* Hg3MgSe2Te2 in Cmm2: DFT-r2SCAN (remark: doubtful: the gap is so narrow that the bands may be inverted) hole mass (harmonic mean over directions) 0.108 m_e
* GePbC in I4_1md: DFT-HSE06 density of states within about 0.2 eV of the Fermi level 0.409 states/eV per atom
* Ni2Pd2TiZr2As4 in Pm, -1.5% isotropic strain within the (001) plane: DFT-HSE06 calculated band gap 0.00 eV
* VLi3Te4 in P-43m: DFT (LDA) calculated smallest direct gap 1.087 eV
* Rb2SBr4 in I4/mmm, +1.5% shear strain between [100] and [001]: DFT-HSE06 calculated band gap 3.13 eV
* C6Br6 in P2_1/c: rev-vdW-DF2 (remark: doubtful) hole mass (harmonic mean over directions) 1.557 m_e
* Ni2PtSi in I-4m2: DFT-r2SCAN density of states within about 0.2 eV of the Fermi level 0.623 states/eV per atom, mean Fermi velocity 3.878 10⁵ m/s
* ZnMoN2 in P3m1: HISS density of states within about 0.4 eV of the Fermi level 0.290 states/eV per atom
* Sn2Pd2Sr in P4/nmm: DFT-r2SCAN energy of formation -0.75 eV per atom
* L12 GaFe3 in Pm-3m, [111] axis strained by +1.5%, remaining dimensions unchanged: DFT-PBEsol mean distance to the nearest neighbour 2.544 Å, shortest distance from Ga to its first shell of neighbours 2.544 Å, longest distance from Ga to its first shell of neighbours 2.570 Å
* Al2Cu2PtRu in Fmm2: rSCAN density of states within about 0.2 eV of the Fermi level 0.488 states/eV per atom
* Pb3Sn5Si2 in Imm2, -3% isotropic strain within the (010) plane: SCAN (remark: doubtful) energy relative to the unstrained cell 14.80 meV/atom
* Ni2PtCoSi4 in I4mm: PET-OMat-S (machine-learned potential) elastic constant C44 37.06 GPa, Poisson's ratio (Hill average) 0.350, longitudinal speed of sound in a polycrystal 5.236 km/s, transverse speed of sound in a polycrystal 2.517 km/s, elastic Debye temperature 364.3 K
* WMoRuNi in Pmm2: OFR2 volume 13.8 Å³ per atom
* In2CaSiO6 in Cc, -3.6% equibiaxial strain in (001), other strain components zero: DFT-PBEsol (remark: doubtful) hole mass (harmonic mean over directions) 1.830 m_e
* BaCu2S2 in I4/mmm, -0.75% uniaxial strain along [110]: DFT-r2SCAN mean transverse strain 0.264 %